| crystal | symmetry | case | theory | result |
|---|---|---|---|---|
| TmPm2Li3Se6 | C2/m | - | r2SCAN | hole effective mass perpendicular to the ab plane 0.34 m₀; b-axis hole effective mass 1.9 m₀; effective hole mass parallel to a 1.9 m₀ |
| ZrCdCl6 | P-31m | - | r2SCAN+rVV10 | energy above hull (E_hull) 62 meV per atom; cohesive energy 3.72 eV per atom; crystal density 3.14 g/cc |
| AlRu5Sc6 | Immm | Ru-99 Moessbauer spectrometry | r2SCAN | ⟨δ⟩ relative to Ru metal -0.10 mm/s |
| NiTi2P | P21/m | - | r2SCAN | EFG V_zz (Ni) -2.77 ×10²¹ V/m²; (V_xx − V_yy)/V_zz at the Ni site 0.11; Ni NQCC (absolute value) 10.8 MHz; frequency of the uppermost Ni NQR line 5.43 MHz; EFG V_zz (P) 0.70 ×10²¹ V/m²; (V_xx − V_yy)/V_zz at the P site 0.35 |